crystal, space group, case, method, remark, result
a-InGaZnO4, -, "O atom (of a hydroxyl; neighbours Zn at 2.09 Å (which has 5 O), In at 2.18 Å (6 O), Zn at 2.28 Å (4 O); H at 0.972 Å; 0.97 Å from the defect) at interstitial H (charge -1; as a hydroxyl; nearest metals Zn at 2.6 Å, Zn at 2.7 Å, In at 2.7 Å, Ga at 3.1 Å and Ga at 3.3 Å)", r2SCAN, "such values missed their lab check; a learned potential made the glass; metals trap two of the electrons, and in HSE06 such forms are almost never as stable as charge +1; includes a lasting rearrangement of the glass", ¹⁷O C_Q -6.03 MHz; electric field gradient asymmetry parameter 0.38
"antipolar orthorhombic (Pbca) Hf0.5Zr0.5O2 doped with 6.25 cat.% Gd, charge-compensated by oxygen vacancies on 1.56% of the O sites", -, "clamped to the polar phase's (111) plane at -3% biaxial strain, in its own lowest orientation, one quasi-random Hf15Zr15Gd2O63 cell", PBEsol, not checked against measurements, shortest pseudocubic lattice parameter 4.974 Å; intermediate edge length of the pseudocubic cell 5.036 Å; longest pseudocubic axis 5.194 Å
post-reaction complex of the abstraction MoOCl3 + CH3 → MoOCl2 + CH3Cl in the gas phase, -, triplet, r2SCAN-D4//ωB97X-D3(BJ), not checked against measurements, ΔH_298 with respect to the isolated reactants -28.0 kJ/mol
aqueous SiH2F-H + H2O reaction (Si-H cleavage), -, "3 further explicit waters, in pure water, associative path", ωB97M-V/SMD//B3LYP-D4, this method missed its lab check, "E_el(reactant complex) − E_el(separated reactants) -12.5 kJ/mol; relative electronic energy of the first intermediate (adduct, separated reactants = 0) -23.1 kJ/mol; electronic energy of TS2 (2 H transfers) relative to the separated reactants 21.8 kJ/mol; electronic energy of the addition intermediate Int2 relative to the separated-reactant asymptote 20.7 kJ/mol; electronic energy of the third transition state relative to the separated reactants (Si-H breaks and H transfer) 42.4 kJ/mol; electronic energy of the product complex relative to the isolated reactants -84.2 kJ/mol"
SiH2BrI⁻(g) → SiHBrI(g) + H⁻(g), -, -, ωB97M-V//ωB97X-D3(BJ), not checked against measurements, D(0 K) 3.91 eV
gaseous SiCpCl2, -, name: dichloro(cyclopentadienyl)silicon, binary-encounter-Bethe (BEB) theory on Hartree-Fock orbitals with an ωB97M-V threshold, not checked against measurements, maximum total electron ionization cross section σ_max 19.5 Å²; peak position of the electron-impact ionization cross section 71 eV
the reaction SiCl2* → SiCl* + Cl* on Rh(111) precovered with 7.9 CO per nm², -, 1.01 nm² cell, rev-vdW-DF2, this method missed its lab check on clean surfaces' barriers, "activation energy from the adsorbed reactant 0.43 eV; transition-state energy relative to the separately adsorbed products 0.43 eV; E_TS(covered) − E_TS(clean), both relative to the gas phase 0.86 eV"
monoclinic gallium(III) oxide, -, "gallium-site magnesium, in its lowest form at each charge", HSE06, not checked against measurements, "minimum principal component of the elastic dipole tensor, charge state -1, Fermi level at the valence band maximum (positive for expansion) 3.4 eV; middle of the three eigenvalues of the elastic dipole P, charge state q = -1, Fermi level pinned at the VBM, P > 0 for expansion 3.6 eV; largest principal value of the elastic dipole tensor in charge state -1 with the Fermi level at the VBM (positive for lattice expansion) 3.7 eV"
H3O⁺-promoted hydrolysis of the Si–N bond of the Si3N4 model cluster Si(OH)3-NHSi(OH)3 in water, -, "3 further explicit waters, etchant at 1 mol/L, associative path", r2SCAN-D4/SMD//B3LYP-D4, this method missed its lab check; ωB97M-V's Si-N barriers are far below those from measured etch rates, "ΔG‡(25 °C, largest rise from reactants or any earlier minimum) 37.2 kJ/mol; log10 of the per-bond transition state theory rate in s⁻¹ at 25 °C in 1 M etchant 6.3"
the reaction CCHC(C)O* → CCC(C)O* + H* on Mo(110), -, -, r2SCAN+rVV10//rev-vdW-DF2, not checked against measurements, "surface reaction energy ΔE, each adsorbate in its own cell -0.04 eV"
Ga dangling bond (backed by three N) with added H near the interface of SiO2 on the polar faces of Al0.25Ga0.75N, -, "0.5 Å into the Al0.25Ga0.75N from interface 1, the metal face, (0001), of Al0.25Ga0.75N against SiO2", HSE06, one site in one model; this method missed its lab check, "isotropic 69Ga hyperfine splitting constant of the atom bearing the most spin density, in the +1 charge state 3359.5 MHz"
"Ca and Hf co-doped wurtzite AlN (8.33% and 8.33% of cation sites, respectively)", -, "(0001) film at +2% biaxial strain, one quasi-random Al40Ca4Hf4N48 cell", LDA, not checked against measurements, "ε_⊥^S (static, E ⊥ c) 9.40; ε_33^S (static) 12.30"
bare Mo(110) surface relative to amorphous SiO2 with 4.1 OH nm⁻², -, "initial uptake of Mo(CO)6 after the inhibitor trimethoxy(phenyl)silane (100 Pa; a layer with a one-molecule gap in each cell wherever it stays), precursor at 10 Pa", transition-state theory on optB88-vdW//r2SCAN+rVV10 (no better than guessing on published processes), "r2SCAN+rVV10 missed its lab check on sticking probabilities; first steps on ideal surfaces, not a film's selectivity; one patch of a glass that a learned potential made; the slab has a lower form; this approach missed its lab check on selectivity; uptake on Mo(110) may be too high", log10 of the ratio of the uptake rate on Mo(110) to that on SiO2 at 150 °C 7.1; log10 of the ratio of the uptake rate on Mo(110) to that on SiO2 at 250 °C 7.8; log10 of the ratio of the uptake rate on Mo(110) to that on SiO2 at 350 °C 7.2
gas-phase reaction In(OH) → In + OH, -, -, ωB97M-V//PBE0-D3(BJ), not checked against measurements; spin-orbit coupling is treated only roughly, BDE_298 389.9 kJ/mol; reaction free energy at 298 K and 1 bar 360 kJ/mol; reaction free energy at 500 K and 1 bar 339 kJ/mol; reaction free energy at 700 K and 1 bar 318 kJ/mol
bixbyite In2O3, Ia-3, "Fe on In's site, charge +1, spin 2, on the In site with 6 O at a mean 2.19 Å, about C2 symmetry, nucleus: Fe with 6 O at 1.87 to 2.15 Å, part of the defect and with the most spin", r2SCAN on HSE06 geometries, -, Voronoi atomic spin population ρ 3.538 electrons
the gas-phase dissociative ionization e⁻ + ReS3 → ReS2 + S⁺ + 2 e⁻, -, -, CCSD(T)//ωB97X-D3(BJ), not checked against measurements; a large triples correction, thermochemical threshold E_th(0 K) 15.18 eV
second transition state in the aqueous cleavage of the Ge-H bond of Ge(GeH3)2(OH)-H (a cluster model of germanium) by HF2⁻, -, "3 further explicit waters, etchant at 1 mol/L, associative path; at this point: Ge-H breaks and H transfer", B3LYP-D4/C-PCM, -, distance between the central Ge and the leaving H 1.934 Å; magnitude of the imaginary frequency ν‡ 429 cm-1
"HfO2 in the centrosymmetric, antipolar orthorhombic Pbca structure", -, "clamped to the polar phase's (001) plane at -1% biaxial strain, in its own lowest orientation", PBEsol, not checked against measurements, ΔE vs. polar Pca21 film -22.3 meV per formula unit
HF2⁻-induced splitting of the Si–N bond of the water-solvated silicon nitride cluster Si(NH2)2F-NHSiH3, -, "2 further explicit waters, etchant at 1 mol/L, associative path", ωB97M-V/C-PCM//B3LYP-D4, "this method missed its lab check; the change with temperature is unreliable; probably overstates the barrier, as another protonated group would leave first; ωB97M-V's Si-N barriers are far below those from measured etch rates", log10 of the per-bond transition state theory rate in s⁻¹ at 80 °C in 1 M etchant 3.9
alpha-cristobalite SiO2 (101) surface carrying 4.9 × 10¹⁴ single silanols/cm², -, "band of the Hf-N stretch of NH2 bonded to Hf and N (mixed with the skeletal bend at NH bonded to Hf and N; one mode per cell) at the reacting site after the step O-HfCl3* + N2H4 → O-HfCl2(NHNH2)* + HCl (earlier: HfCl4 binds at O-H and loses Cl as HCl), 1.6 nm² cell", r2SCAN+rVV10, the product may have lower forms, mean bond length ⟨r⟩ of the stretching bonds 2.276 Å; Cartesian force constant of the bonded pair projected onto the bond axis 6.0 eV/Å²
polar orthorhombic (Pca21) ZrO2 with Bi on 18.8% of the cation sites and compensating vacancies on 4.69% of the O sites, -, "stress-free, one quasi-random Zr26Bi6O61 cell", r2SCAN, "not checked against measurements; a more distorted form of the stress-free polar phase is lower; uncertain, as one strain is very soft", B_VRH 154 GPa; G_H 68 GPa
tetragonal (P42/nmc) Hf0.5Zr0.5O2 with La on 6.25% of the cation sites and F on 3.12% of the anion sites, -, "stress-free, one quasi-random Hf15Zr15La2O62F2 cell", HSE06, "not checked against measurements; the tetragonal cell is distorted, and is tetragonal only on average", calculated E_g (counting any defect levels) 5.90 eV
adsorbate-free Al (111) facet, -, "surface Al atom (bonded to 6 Al, and to Cl and Ti of the adsorbate; 0.3 Å above the adsorbate-free surface's top heavy atom; one of 2 alike) beside intact adsorbed TiCl4, coverage 0.91 per nm²", r2SCAN on r2SCAN+rVV10 geometries, -, "ground-state QTAIM charge of Al 0.67 e; QTAIM charge of Al in the presence of the core hole, including the hole's charge -0.54 e"
LiGe, I41/a, r2SCAN structure, HSE06, "its Fermi surface is small, so slight doping could change this greatly", "specific Sharvin conductance, (001) plane 0.0272 ×10¹⁵ S/m²; specific Sharvin conductance, (100) plane 0.0321 ×10¹⁵ S/m²; specific Sharvin conductance, (110) plane 0.0322 ×10¹⁵ S/m²; specific Sharvin conductance, (101) plane 0.0297 ×10¹⁵ S/m²; specific Sharvin conductance, (111) plane 0.0305 ×10¹⁵ S/m²"
titanium disilicide, "Fddd, #70", "silicon interstitial, with a the shortest axis and c the longest", RPBE, the same calculation in r2SCAN missed its lab check on diffusion in compounds, "migration energy along a 0.05 eV; sum of defect formation energy and migration barrier along a, stoichiometric crystal at 300 °C 2.37 eV; migration barrier along b 0.31 eV; E_f + E_m for diffusion along [010], stoichiometric crystal at 300 °C 2.63 eV; activation energy for migration along [001] 0.31 eV; activation energy for diffusion along c (formation + migration), stoichiometric crystal at 300 °C 2.63 eV"
Si(nPr)(OMe)3 adsorbed on β-Si3N4(0001) with 6.0 NH2 and 6.0 NH per nm², -, "coverage 0.67 per nm², intact", HSE06-D3//r2SCAN+rVV10, not checked against measurements, binding energy to the surface (negative if bound) -0.83 eV
film of SiO2 on (001) Si0.75Ge0.25 fully strained to Si, -, Si atom (bonded to 3 Si at 2.27 to 2.38 Å and 1 Ge at 2.62 Å; 1.1 Å from the defect's centre; 2.5 Å into the Si0.75Ge0.25 from the interface) at a regular Si-Si bond (charge 0; 1.4 Å into the Si0.75Ge0.25 from the interface) in a stack, PBEsol ΔSCF on HSE06 geometries, atoms' shifts narrowly missed their lab check; one small model of the interface; the alloy is an ordered stand-in; atoms move off their sites; the frozen core made Si's shifts 12% too large in test molecules, "E_B(Si 2p) − ⟨E_B⟩(Si 2p inside defect-free Si0.75Ge0.25) -0.18 eV; initial-state contribution to the Si 2p core-level shift relative to the mean line position inside defect-free Si0.75Ge0.25 -0.11 eV; Si 2p core-level shift due to final-state screening, measured from the interior average of the Si0.75Ge0.25 with the defect absent -0.07 eV"
Cu2 cluster on H-terminated Si(110) (one H per top Si atom), -, lowest heaped or upright form, r2SCAN+rVV10, -, "shortest Cu-Cu bond length in the cluster 2.21 Å; nearest-neighbor distance to a surface H atom 1.64 Å; m_s of the cluster (Hirshfeld, net) 0.0 μB; metal–support adhesion energy of the whole cluster, with the free cluster held in its adsorbed shape (positive if bound) 1.48 eV"
gaseous ZnMe(hmds)⁺, -, "doublet, cation of: (bis(trimethylsilyl)amido)(methyl)zinc", ωB97X-D3(BJ), -, distance between the central Zn atom and a coordinating C atom 1.915 Å; interatomic distance d(Zn-N) 1.918 Å; bond angle ∠(C–Zn–N) 180 °
isolated neutral Ti–Zr atom pair, -, "lowest electronic state found, spin-unrestricted", scalar-relativistic r2SCAN, -, total spin squared ⟨S²⟩ at an interatomic distance of 1.2 Å 1.00; total spin squared ⟨S²⟩ at an interatomic distance of 1.3 Å 1.00; total spin squared ⟨S²⟩ at an interatomic distance of 1.4 Å 1.00; total spin squared ⟨S²⟩ at an interatomic distance of 1.5 Å 1.00; total spin squared ⟨S²⟩ at an interatomic distance of 1.6 Å 1.01; total spin squared ⟨S²⟩ at an interatomic distance of 1.8 Å 2.01
reaction AlH(N(CH3)2)2* → Al(N(CH3)2)2* + H* on Al-terminated γ-TiAl(110), -, -, RPBE//rev-vdW-DF2, -, activation energy from the adsorbed reactant 0.29 eV; transition-state energy referenced to the vapor-phase reactant -1.34 eV
amorphous In-Zn oxide (In:Zn = 1:3), -, "O atom (bonded to 2 In and 2 Zn; to 3 In and 2 Zn without the defect; 2.88 Å from the defect) at an O vacancy (charge 0; the missing O was bonded to 1 In and 3 Zn; nearest metals Zn at 1.7 Å, Zn at 1.9 Å, In at 2.2 Å, Zn at 2.4 Å and Zn at 3.1 Å)", r2SCAN, not checked against measurements; a learned potential made the glass; it may ionize in a larger cell; with the core hole its sign may differ, initial-state oxygen 1s core-electron binding energy minus its mean value in the film without defects 0.39 eV; initial-state oxygen 1s core-electron binding energy minus that of the same atom without the defect 0.24 eV